* Sr4Cu2Al3 in C2/m, (010) surface, 4.0 Å film: r²SCAN surface energy γ 0.72 J/m²
* cobalt monoxide in P63mc, (11-20) slab, 8.6 Å film: BEEF-vdW (remark: not the ground state; doubtful: it includes the strain energy of another functional's geometry) surface energy γ 0.41 J/m²